First-principles data

PBEsol run on a 3-atom In cluster on bare TiN(111), ending in Ti, lowest form found, unreacted with the surface (remark: the same calculation in r2SCAN+rVV10 missed its lab check; the slab's magnetism may be an artefact) finished: binding energy per atom relative to isolated adatoms (positive = bound) = 0.27 eV, ΔE for detaching one adatom to infinite separation on the surface = 0.50 eV, average energy per atom needed to remove all atoms of the cluster from the surface to vacuum as free atoms = 3.54 eV
rev-vdW-DF2 run on Cu_4 cluster on Si(100)-(2×1) with H on both dimer atoms, one apiece, lowest-energy isomer identified, without surface reaction (remark: the same calculation in r2SCAN+rVV10 missed its lab check; an atom lies within the surface; includes the cost of raising sunken adatoms to the surface; rests on an intact structure that is metastable against reacting with the surface; a cluster changed between flat and heaped in this method; the flat form isn't level) finished: binding energy per atom relative to isolated adatoms (positive = bound) = 0.59 eV, ΔE for detaching one adatom to infinite separation on the surface = 1.04 eV